Calculated properties

IrSb₂ (P2₁/c, monoclinic) was studied in r2SCAN meta-GGA, where its density equals 10.78 g/cm³, its energy above competing phases equals -76 meV/atom and its cohesive energy equals 4.51 eV/atom. Measurements on IrSb2 (P21/c) find a density of 11.17 g/cm³ (arsenopyrite, 298 K).
Mn₆FeZnN₂ (P4/mmm, tetragonal) was studied in r2SCAN meta-GGA, where its density equals 6.55 g/cm³, its energy above competing phases equals 26 meV/atom, its cohesive energy equals 3.81 eV/atom and its states at Fermi level equals 0.41 per eV per atom.